W adatom on pseudomorphic 2 ML Pd/Mo(110) by r2SCAN+rVV10 (remark: not checked against measurements; a lower site may have been missed; the adatom is metastable, as it's lower once it enters or rearranges the surface; it may sink or react before it hops; the adatom is partly embedded, or the surface buckles under it; probably depends on the cell's size; the added element's arrangement is assumed) => energy barrier for the exchange mechanism with a surface atom 0.177 eV